Calculated properties

non-crystalline Si3N4 with 4.3 surface NH2 and 4.3 surface NH per square nanometer, reaction [C8H17O3P]H* + HfCp(NMe2)3 → [C8H17O3P]Hf(C5H5)(NMe2)2* + HNMe2 (HfCp(NMe2)3 = (cyclopentadienyl)tris(dimethylamido)hafnium) at a full inhibitor layer of octylphosphonic acid (bound by OctPO3H2 + NH2* → PC8H18O3* + NH3; 4.3 per nm²), less one molecule per cell,, 10 Pa gas pressure, 1.16 nm² cell; transition-state theory on r2SCAN+rVV10 (remark: not checked against measurements; its edge-sharing tetrahedra may be unusually reactive; one patch of a glass that a learned potential made; the reference layer relaxed to a lower form; the slab has a lower form; with estimated vibrations); log10 of the rate constant of desorption of the gaseous product in s⁻¹ (250 °C) 11.3; log10 of the reaction probability per collision (250 °C) -19.4